Q: What does HSE06 give for the (010) face of Si2CGe [C2/m, #12] (5.3 Å film)?
A: The work function is 4.57 eV.

Task: estimate the HSE06 result for the (110) face of Ti3TaRu4 [P4/mmm, #123] (10.9 Å film).
Answer: work function 4.65 eV

Q: What does r2SCAN give for the (010) face of BaZnInGa2 [Imm2, #44] (11.3 Å film)?
A: The work function is 3.54 eV.

Q: What does LDA give for the (110) face of La2CoAg [P2_1/m, #11] (10.3 Å film)?
A: The work function is 3.20 eV.

Task: estimate the MS0 result for the (001) face of TaAsTe [Immm, #71] (19.3 Å film).
Answer: work function 4.81 eV

Task: estimate the LDA result for the (110) face of Y2Ni3 [Cmce, #64] (8.8 Å film).
Answer: work function 3.57 eV

Q: What does HSEsol give for a (100)-oriented film of YNi2Sb2 (about 9 Å thick (on the ordered crystal's own axes), with Fe for the outermost Ni) (remark: doubtful)?
A: The work function is 4.32 eV.

Task: estimate the r2SCAN result for the (101) face of Pd3Al [I4/mcm, #140] (4.4 Å film).
Answer: work function 4.96 eV

Q: What does PBEsol+D3(BJ) give for the (101) face of Ba5Ag [P4/mmm, #123] (8.1 Å film)?
A: The work function is 2.37 eV.

Q: What does r2SCAN give for the (010) face of Ca4AgCuN2 [Amm2, #38] (5.3 Å film)?
A: The work function is 3.00 eV.

Q: What does PBEsol give for the (11-20) face of KVSe2 [P6_3/mmc, #194] (3.5 Å film) (remark: doubtful: the cells may differ in a second way, such as a distortion that only some of them made, so their differences needn't come from the stated change)?
A: The work function is 3.40 eV.

Task: estimate the v2-sregTM result for the (101) face of HfTa4Nb5 [P4/mmm, #123] (12.9 Å film).
Answer: work function 3.84 eV

Q: What does LDA give for the (100) face of Sc2ZnAl2 [P4/mbm, #127] (9.8 Å film)?
A: The work function is 3.58 eV.

Task: estimate the SG4 result for the (110) surface of ZnSnBi2 [I-42d] (6.9 Å film).
Answer: work function 4.22 eV

Q: What does r²SCAN+SOC give for the (110) face of CaRhN [P4/mmm, #123] (10.1 Å film)?
A: The work function is 3.46 eV.

Q: What does PBEsol give for the (100) face of ThIrSi3 [I4mm, #107] (4.2 Å film)?
A: The work function is 4.46 eV.

Q: What does LDA give for the (110) face of Sc5NiAg4 [P4/mmm, #123] (4.6 Å film)?
A: The work function is 3.08 eV.

Task: estimate the r²SCAN+SOC result for the (001) face of Hf2Nb2C3 [C2/m, #12] (10.7 Å film).
Answer: work function 3.57 eV

Q: What does r2SCAN give for a (10-10)-oriented film of MgPdGa (about 8 Å thick (on the ordered crystal's own axes), with In for the outermost Ga)?
A: The work function is 4.21 eV.

Q: What does r2SCAN give for the (010) surface of ScTi2N3 [Immm] (6.4 Å film)?
A: The work function is 2.54 eV.

Q: What does r2SCAN give for the (10-10) surface of UAu2 [P6/mmm] (16.6 Å film) (remark: not the ground state)?
A: The work function is 4.61 eV.

Q: What does PBEsol give for the (001) surface of YCu4P2 [P42/mnm] (5.6 Å film)?
A: The work function is 4.28 eV.

Q: What does PBEsol give for the (100) face of Pd2Au2Bi [P4/mbm, #127] (10.8 Å film)?
A: The work function is 4.84 eV.

Q: What does MS-B86bl give for the (001) face of V2Pd3 [Cmcm, #63] (4.3 Å film)?
A: The work function is 4.54 eV.

Q: What does r²SCAN+SOC give for the (0001) face of TaRh3 [R-3m, #166] (17.7 Å film)?
A: The work function is 4.90 eV.

Q: What does PBEsol give for the (0001) surface of VMo4 [R-3m] (13.4 Å film)?
A: The work function is 4.02 eV.

Q: What does r2SCAN give for the (001) face of YPt4Ge [Pmma, #51] (20.5 Å film)?
A: The work function is 3.83 eV.

Q: What does LDA give for the (10-10) face of MgIn2As2 [P6_3/mmc, #194] (10.5 Å film)?
A: The work function is 4.81 eV.

Q: What does r2SCAN give for the (11-20) face of LaRu [P6_3/mmc, #194] (9.7 Å film) (remark: doubtful)?
A: The work function is 2.75 eV.

Q: What does r²SCAN+SOC give for the (100) face of Sn5Se5S [C2/m, #12] (12.2 Å film)?
A: The work function is 5.26 eV.

Q: What does HSE06 give for a free-standing 2D crystal of cobalt diselenide (CoSe2) [P-3m1, #164] (3 layers)?
A: The work function is 6.13 eV.

Q: What does vdW-DF-C09 give for the (11-20) face of V4AuSiC2 [P-6m2, #187] (5.8 Å film)?
A: The work function is 3.95 eV.